Calculated properties

Compound & Space group & System & Theory & Result \\
\hline
orthorhombic Mo$_2$S$_3$Te & Imm2 & - & PBE+D3(BJ) & longest Te bond length in the first coordination shell 2.709 angstrom \\
monoclinic Ge$_4$SSe$_2$Te & Pm & biaxially strained by +2.25% in the (001) plane & rVV10 & longest Te bond length in the first coordination shell 2.841 angstrom; relative change in the (001) interplanar spacing -1.414 % \\
monoclinic Cd$_5$HgSe$_3$Te$_3$ & Cm & +0.5% strain applied along the [100] axis & PBEsol & longest Te bond length in the first coordination shell 2.816 angstrom; average strain perpendicular to the loading direction -0.187 % \\
monoclinic Bi$_4$Sb$_2$Te$_9$ & C2/m & -3% strain applied along the [010] axis & PBE+D3(BJ) & longest Te bond length in the first coordination shell 3.231 angstrom; average strain perpendicular to the loading direction 0.990 % \\
sylvanite AgAuTe$_4$ & - & +1.5% strain applied along the [010] axis & r2SCAN & longest Te bond length in the first coordination shell 3.397 angstrom; average strain perpendicular to the loading direction -0.325 % \\
CuGaSTe & I212121 & -0.8% biaxial strain in the (010) plane & PBE & longest Te bond length in the first coordination shell 2.618 angstrom; relative change in the (010) interplanar spacing 0.915 % \\
monoclinic MgPdTe$_4$ & P2$_1$/c & biaxially strained by -1% in the (010) plane & PBEsol & longest Te bond length in the first coordination shell 2.956 angstrom; relative change in the (010) interplanar spacing 1.066 % \\
monoclinic Ge$_2$Pb$_2$Se$_3$Te$_3$ & Cm & biaxially strained by +3% in the (001) plane & rVV10 & longest Te bond length in the first coordination shell 3.699 angstrom; relative change in the (001) interplanar spacing -4.521 % \\
orthorhombic CLi$_2$Sr$_2$Te & Pmn2$_1$ & +1.6% strain applied along the [100] axis & PBEsol & longest Te bond length in the first coordination shell 3.362 angstrom; average strain perpendicular to the loading direction -0.582 % \\
monoclinic Mo$_4$Se$_3$Te$_5$ & Pm & biaxially strained by -1% in the (001) plane & PBE+D3(BJ) & longest Te bond length in the first coordination shell 2.794 angstrom; relative change in the (001) interplanar spacing 1.295 % \\
monoclinic SSn$_2$Te & Cm & -2% strain applied along the [100] axis & PBEsol & longest Te bond length in the first coordination shell 3.116 angstrom; average strain perpendicular to the loading direction 0.680 % \\
orthorhombic MnOTe & Imm2 & biaxially strained by -1% in the (001) plane & PBEsol & longest Te bond length in the first coordination shell 2.677 angstrom; relative change in the (001) interplanar spacing 0.873 % \\
monoclinic CdMnSeTe & Cm & biaxially strained by -1.5% in the (001) plane & PBEsol & longest Te bond length in the first coordination shell 2.783 angstrom; relative change in the (001) interplanar spacing 1.605 % \\
orthorhombic MnTe & Cmc2$_1$ & +1.5% strain applied along the [010] axis & PBEsol & longest Te bond length in the first coordination shell 2.669 angstrom \\
AuTe2Cl & Cmcm & at 0.5 GPa & PBE & longest Te bond length in the first coordination shell 2.811 angstrom; ΔV/V -1.756 % \\
monoclinic Se$_2$Te$_2$Ti$_5$ & C2/m & biaxially strained by -2.4% in the (100) plane & PBEsol & longest Te bond length in the first coordination shell 2.909 angstrom; relative change in the (100) interplanar spacing 1.908 % \\